Calculations on ZrSiC<sub>2</sub>(11-20) (space group P3m1) (6.6 Å film) with PBEsol yield a valence band maximum below the vacuum level of 3.92 eV.
With r2SCAN, we obtain for GaIn<sub>3</sub>Te<sub>2</sub>Se<sub>2</sub>(100) (space group C2) (12.2 Å film) (remark: doubtful: the cells may differ in a second way, such as a distortion that only some of them made, so their differences needn't come from the stated change) a valence band maximum below the vacuum level of 5.19 eV.